Simulation summary

LAK gives MgO [Fm-3m] a CBM effective mass of 0.37 m₀.
GGA-PBEsol predicts that CsBiSe2 [R-3m] has a CBM effective mass of 0.17 m₀.
In experiments on ZnTe (F-43m) at ambient pressure, the electron mass is 0.124 m_e (conduction band edge). PBE+U gives ZnTe (at p = 1 GPa) a CBM effective mass of 0.10 m₀.
GGA-PBEsol gives B3 AlP (biaxial ε_∥ = -0.5%, (001) plane) a CBM effective mass of 0.32 m₀.
GGA-PBEsol gives ordered Na1.75Li0.25O [P-43m] a CBM effective mass of 0.34 m₀.
DFT-LDA gives CuAu-ordered Ga0.5Al0.5N (+2.4% biaxial strain in (001), no Poisson relaxation) a CBM effective mass of 0.25 m₀.
In experiments on unstrained PbSe (Fm-3m), the electron mass is 0.07 m_e (300 K). SCAN gives rock-salt PbSe [Fm-3m] (+4.5% uniaxial strain along [001]) a CBM effective mass of 0.15 m₀.
PBE+D3 gives 2H-SnS2 (+2% biaxial strain in (0001), no Poisson relaxation) (remark: doubtful) a CBM effective mass of 0.41 m₀.